Compound, Case, Functional, Remark, Result
5-atom Pd cluster on TiN(111) capped by 1 ML NH occupying the N sites of the following layer, most favorable lying-down configuration, r²SCAN+rVV10, a lower flat form between the capping groups may have been missed; an idealized termination, "r_min(Pd-Pd) within the cluster 2.52 Å; closest contact with a surface H atom 1.91 Å; Σq_Bader over the cluster atoms -0.49 e; μ_spin(cluster), Hirshfeld 1.6 μ_B; E_adh, frozen free-cluster reference (positive = bound) 2.71 eV"
"a 3-atom Pd cluster on bare WC(0001), ending in W", lowest flat-lying form, r²SCAN+rVV10, -, "r_min(Pd-Pd) within the cluster 2.90 Å; closest contact with a surface W atom 2.60 Å; Σq_Bader over the cluster atoms -1.50 e; μ_spin(cluster), Hirshfeld 0.0 μ_B; E_adh, frozen free-cluster reference (positive = bound) 11.71 eV"
a 4-atom Pd cluster on monolayer MoS2, lowest flat-lying form, r²SCAN+rVV10, -, "r_min(Pd-Pd) within the cluster 2.85 Å; closest contact with a surface S atom 2.25 Å; Σq_Bader over the cluster atoms 0.55 e; μ_spin(cluster), Hirshfeld 0.0 μ_B; E_adh, frozen free-cluster reference (positive = bound) 6.49 eV"
a 6-atom Pd cluster on bare GaN(10-10), lowest flat-lying form, r²SCAN+rVV10, -, "r_min(Pd-Pd) within the cluster 2.56 Å; closest contact with a surface N atom 1.99 Å; Σq_Bader over the cluster atoms -0.20 e; μ_spin(cluster), Hirshfeld 0.0 μ_B; E_adh, frozen free-cluster reference (positive = bound) 11.31 eV"
Pd_6 cluster on the clean Ta-terminated θ-TaN(0001) surface, energetically preferred 3D or upright adsorption geometry, DFT-PBEsol, -, "r_min(Pd-Pd) within the cluster 2.57 Å; closest contact with a surface Ta atom 2.59 Å; Σq_Bader over the cluster atoms -3.09 e; μ_spin(cluster), Hirshfeld 0.0 μ_B; E_adh, frozen free-cluster reference (positive = bound) 19.56 eV"
"palladium cluster containing 6 atoms, supported on ruthenium(0001)", energetically preferred 3D or upright adsorption geometry, r²SCAN+rVV10, -, "r_min(Pd-Pd) within the cluster 2.56 Å; closest contact with a surface Ru atom 2.59 Å; Σq_Bader over the cluster atoms -0.71 e; μ_spin(cluster), Hirshfeld 0.0 μ_B; E_adh, frozen free-cluster reference (positive = bound) 13.89 eV"
a 4-atom Pd cluster on bare monoclinic HfO2(-111), lowest heaped or upright form, r²SCAN+rVV10, -, "r_min(Pd-Pd) within the cluster 2.52 Å; closest contact with a surface O atom 2.12 Å; Σq_Bader over the cluster atoms -0.01 e; μ_spin(cluster), Hirshfeld 1.8 μ_B; E_adh, frozen free-cluster reference (positive = bound) 4.53 eV"
graphene with an adsorbed Pd_6 cluster, most favorable lying-down configuration, r²SCAN+rVV10, -, "r_min(Pd-Pd) within the cluster 2.64 Å; closest contact with a surface C atom 2.14 Å; Σq_Bader over the cluster atoms 0.54 e; μ_spin(cluster), Hirshfeld 1.7 μ_B; E_adh, frozen free-cluster reference (positive = bound) 3.39 eV"
a 4-atom Pd cluster on bare AlN(10-10), lowest heaped or upright form, r²SCAN+rVV10, -, "r_min(Pd-Pd) within the cluster 2.50 Å; closest contact with a surface N atom 2.15 Å; Σq_Bader over the cluster atoms -0.67 e; μ_spin(cluster), Hirshfeld 1.7 μ_B; E_adh, frozen free-cluster reference (positive = bound) 6.61 eV"
"3-atom Pd cluster on CH3-terminated Si(111), with one CH3 per top-layer Si atom", energetically preferred 3D or upright adsorption geometry, r²SCAN+rVV10, -, "r_min(Pd-Pd) within the cluster 2.60 Å; closest contact with a surface H atom 1.91 Å; Σq_Bader over the cluster atoms -0.11 e; μ_spin(cluster), Hirshfeld 0.0 μ_B; E_adh, frozen free-cluster reference (positive = bound) 1.94 eV"
Pd2 cluster adsorbed on monolayer WSe2, energetically preferred 3D or upright adsorption geometry, r²SCAN+rVV10, -, "r_min(Pd-Pd) within the cluster 2.44 Å; closest contact with a surface Se atom 2.41 Å; Σq_Bader over the cluster atoms -0.01 e; μ_spin(cluster), Hirshfeld 1.9 μ_B; E_adh, frozen free-cluster reference (positive = bound) 1.15 eV"
"palladium cluster containing 5 atoms, supported on copper(111)", most favorable lying-down configuration, r²SCAN+rVV10, -, "r_min(Pd-Pd) within the cluster 2.69 Å; closest contact with a surface Cu atom 2.44 Å; Σq_Bader over the cluster atoms -0.84 e; μ_spin(cluster), Hirshfeld 0.0 μ_B; E_adh, frozen free-cluster reference (positive = bound) 11.84 eV"